[scalar-relativistic Hartree-Fock] neutral Ar atom interacting with a neutral Hg atom in vacuum, lowest potential curve found, separated-atom asymptote set to zero (remark: not checked against measurements): interaction energy (0.7 Å apart) = 682.0 eV, interaction energy (0.8 Å apart) = 411.8 eV, interaction energy (0.9 Å apart) = 256.5 eV, interaction energy (1 Å apart) = 165.7 eV, interaction energy (1.1 Å apart) = 110.6 eV, interaction energy (1.2 Å apart) = 75.42 eV
[DFT-PBEsol] clean Ge(001)-2×1, band of the antisymmetric Si-H stretch of SiH2 bonded to Ge and Si (one mode per cell) at the reacting site after the step Si2H6(g) → Si2H5* + H* (at neighbouring atoms of two dimers in one row (bare Ge and bare Ge)), 2.6 nm² cell (remark: not checked against measurements; the product may have lower forms): infrared intensity (per cell, field normal to the surface) = 0.0 km/mol
[LAK on r2SCAN geometries] indium zinc oxide (amorphous, 1 In per 2 Zn), O vacancy (charge +1; the missing O was bonded to 2 In and 2 Zn; nearest metals In at 1.8 Å, Zn at 2.0 Å, In at 2.6 Å, Zn at 3.0 Å and Zn at 3.0 Å) (remark: not checked against measurements; a learned potential made the glass; this form is never the stable one in HSE06): standard deviation of the whole ESR pattern from In, Ga and H hyperfine splittings = 287.3 mT, standard deviation of the whole ESR pattern from In, Ga and H hyperfine splittings (without the nucleus that adds most) = 4.7 mT, participation ratio of the spin (as a share of a cell of about 160 atoms) = 0.055
[rev-vdW-DF2 on r2SCAN+rVV10 geometries] organosilicate glass (SiCOH) with one methyl group to three Si (modelled as Si30C10O55H30), reaction Si-CH3 + NH3 → Si-NH2 + CH4 of one molecule with one Si-CH3 bond, at one 1.83 Å bond picked as typical, with the attacked Si bonded to 3 O and 1 C, and the leaving C to 3 H and 1 Si at angles of 109°, 111° and 112° to the bond (remark: not checked against measurements; the glass is a bond-switching model): energy of the molecule beside the bond before it reacts (relative to the free gas and the empty glass) = -0.36 eV
[DFT (r2SCAN)] NiAl (Pm-3m), free-standing 1.82 nm thick (110) film, 9 atomic layers, 300 K, current along [001] (remark: not checked against measurements): ballistic conductance per width (Fermi level shifted by -0.2 eV) = 23.3 G₀/nm, ballistic conductance per width (Fermi level shifted by -0.1 eV) = 23.0 G₀/nm, ballistic conductance per width (Fermi level shifted by +0.1 eV) = 22.0 G₀/nm, ballistic conductance per width (Fermi level shifted by +0.2 eV) = 21.5 G₀/nm
[RPBE//r2SCAN+rVV10] bare Cu(111) following iodine adsorption, 1.5 × 10¹⁴ cm⁻² I added, removal of one surface atom as CuI(g), 0.66 nm² surface cell (remark: not checked against measurements; an upper bound): removal energy (at the easiest site found, with any ligands taken from the surface) = 3.08 eV
[DD-PBE0 on HSE06 geometries] Si-I, divacancy (V_Si–V_Si), charge +1, spin 1/2, about C2h symmetry, nucleus: Si with 4 Si at 2.35 to 2.37 Å, 5.91 Å from the atom with the most spin, mean of 4 alike (remark: the ground state is unsure; not the lowest state that a search found): net spin on the atom (in its Voronoi cell) = 0.009 electrons
[r2SCAN + a Boltzmann size-effect model] FeB-type TiSi (Pnma, no. 62), single-crystalline, (100) top surface, in-plane current with I ⟂ [010], specularity parameter p = 0 at all surfaces (remark: not checked against measurements; its bulk resistivity comes from a calculation that missed its lab check): square-wire resistivity at 295 K (5 nm wide) = 78.1 μΩ cm, square-wire resistivity at 295 K (10 nm wide) = 49.2 μΩ cm, square-wire resistivity at 295 K (20 nm wide) = 34.3 μΩ cm
[TASK] V_O near the a-Al2O3/a-InGa3Zn2O8 interface, 6.3 Å deep in the a-InGa3Zn2O8 layer measured from interface 1, bonded to 1 Ga, 2 In and 1 Zn (remark: one site in one model; the glass itself may hold the carrier; a lower structure may be missing; the same calculation in HSE06 missed its lab check): transition level above valence band of amorphous InGa3Zn2O8 (+2/0) = 2.49 eV
[r2SCAN+rVV10//rev-vdW-DF2] dissociation of adsorbed CO into adsorbed C and O atoms on the N/Ti-terminated TiN(100) surface (remark: not checked against measurements): reaction energy (each species adsorbed separately) = 0.40 eV
[ωB97M-V without VV10//ωB97X-D3(BJ)] gaseous TiF2(NMe2)2, name: bis(dimethylamido)difluorotitanium (remark: not checked against measurements): mean static electronic polarizability = 16.0 Å³
[CCSD(T)//PBE0-D3(BJ)] gas-phase reaction MoF5(SH) → MoF5 + SH (remark: not checked against measurements): bond dissociation enthalpy at 298 K = 124.3 kJ/mol